Computed values

Within r2SCAN+rVV10, SiH(NMe2)3 adsorbed on fluorinated anatase TiO2(101), with 5.2 terminal F and 5.2 bridging F per nm² (molecular adsorbate, areal density 0.86 nm⁻²) (remark: the gap nearly closes, so it's sensitive to the cell and method; at best metastable, as a reacted form is lower in r2SCAN+rVV10) is found to have a shortest nonbonded distance from adsorbate H to surface Ti of 3.34 Å, a largest change in Si-N bond length on adsorption of 0.028 Å and a largest change in Si-H bond length on adsorption of -0.019 Å.

The oxygen–titanium complex (OC–TiSi) in 4H-SiC (4H polytype, charge -1, spin 1/2, on the hexagonal site of C and the quasi-cubic site of Si, about Cs symmetry, nucleus: C with 3 Si at 1.84 to 1.85 Å and 1 Ti at 2.07 Å, 2.07 Å from the atom with the most spin, mean of 2 alike) was studied in PBEsol on HSE06 geometries, where its isotropic ¹³C hyperfine coupling a equals -6.42 MHz, its axial ¹³C hyperfine coupling b (A∥ = a + 2b) equals -1.10 MHz and its net spin on the atom (in its Voronoi cell) equals 0.018 electrons.

inward hopping of P atoms at the stepped (211) facet of Rh (θ = 1.4 P atoms nm⁻², penetration from the preferred surface site to the preferred site 2.15–4.3 Å deep) was studied in rev-vdW-DF2 (remark: not checked against measurements; a lower route may have been missed), where its overall barrier (without zero-point energy) equals 4.10 eV, its zero-point correction to the barrier equals 0.01 eV and its rate prefactor (300 °C) equals 2.5e+12 s⁻¹.

A surface Ti atom (bonded to 5 N, and to O of the adsorbate; 0.3 Å above the adsorbate-free surface's top heavy atom) beside intact adsorbed MoOCl4 on pristine TiN (100) facet (θ = 0.86 nm⁻²) was studied in RPBE ΔSCF on r2SCAN+rVV10 geometries (remark: its lab check passed, but had no case like this; partly dissociated, with a bond stretched by over 18%; may be in another magnetic state; may include a change of magnetic state), where its core-level Ti 2p3/2 binding-energy shift (relative to the substrate's own line) equals 0.27 eV.

Within DFT-r2SCAN, a Zn atom (neighbours O at 1.95, 1.95 and 2.05 Å; H at 1.75 Å; nearest metal Zn at 2.86 Å; 1.75 Å from the defect) at interstitial H (charge -1; as H on metal; nearest metals Zn at 1.7 Å, Zn at 1.8 Å, Zn at 1.9 Å, Zn at 2.6 Å and Zn at 3.3 Å) in amorphous GaZnO_x (Ga/Zn = 1/2) (remark: such values missed their lab check; a learned potential made the glass; usually not the lowest form at this charge) is found to have a quadrupole coupling C_Q of ⁶⁷Zn of -21.5 MHz and a field-gradient asymmetry η of 0.11.

Within LAK on r2SCAN geometries, a Zn atom (bonded to 4 O; 2.49 Å from the defect) at interstitial H (charge -1; as a hydroxyl; nearest metals Zn at 2.3 Å, Zn at 2.4 Å, In at 2.4 Å, Zn at 2.5 Å and Ga at 3.3 Å) in amorphous indium gallium zinc oxide with an atomic ratio of In:Ga:Zn = 2:1:2 (remark: such values missed their lab check; a learned potential made the glass; it may ionize in a larger cell; metals trap two of the electrons, and in HSE06 such forms are almost never as stable as charge +1; the sign means little, as η is near 1) is found to have a quadrupole coupling C_Q of ⁶⁷Zn of -17.3 MHz.

SiHCl3_ad on the CoSi(100) facet terminated by both Co and Si and already bearing Cl adatoms at an areal density of 8.5 nm⁻² (supercell area of 1.17 nm²) was studied in optB88-vdW//rev-vdW-DF2 (remark: the same calculation in rev-vdW-DF2 missed its lab check on clean surfaces; the surface itself rearranges; a pose with a barely broken bond is lower; an adsorbed state may be short-lived; it may split as it lands; it binds differently on the clean surface), where its change in adsorption energy from the clean surface (positive if weaker) equals 0.71 eV.

Within DFT-HSE06, an O vacancy in the interfacial region of orthorhombic HfO2(100) on amorphous Al2O3 (1.3 Å into the amorphous Al2O3 from interface 1, at a site bonded to 3 Al, Fermi level at the VBM of orthorhombic HfO2, against O2 molecules) (remark: one site in one model; not checked against measurements) is found to have a formation energy (charge +1) of 3.14 eV and a formation energy (charge 0) of 6.46 eV.